Computed values

Q: What does r2SCAN+rVV10 give for monoclinic LiKTe2 (C2)?
A: The shear modulus is 11 GPa and the elastic modulus is 28 GPa.

Task: estimate the hybrid DFT (HSE06) result for orthorhombic TiZnK2O4 (Pca2_1).
Answer: E_f -2.3 eV atom⁻¹

Q: What does DFT (r2SCAN) give for cubic Zr4Sb3 (I-43d)?
A: The E_f is -0.8 eV atom⁻¹.

In experiments on Sr3Al2O6 (Pa-3), the band gap is 6.3 eV.
Task: estimate the QSGW with the vertex result for Sr3Al2O6 (I4/mmm).
Answer: quasiparticle band gap from QSGW including vertex corrections 5.50 eV and smallest direct gap in vertex-corrected quasiparticle self-consistent GW 5.73 eV

Task: estimate the DFT (r2SCAN) result for monoclinic V2Ca3O8 (20-1) (C2/m).
Answer: ionisation energy 5.5 eV

Q: What does DFT (PBEsol) give for Ca3Al2As4 (C2/c)?
A: The mean atomic volume is 24 Å³ per atom.

Task: estimate the DFT (r2SCAN) result for monoclinic Ba2SrB2O6 (C2/m).
Answer: E_f -3.1 eV atom⁻¹

Q: What does DFT (r2SCAN) give for interstitial Zn in SrBiO3 (P21/c)?
A: The single-atom zinc binding energy in the host is -0.14 eV, the single-Zn insertion potential is -0.07 V, the effective volume of one added zinc atom is 26.6 Å³ and the difference in total cell magnetic moment (with minus without one interstitial Zn atom) is 0.00 Bohr magnetons.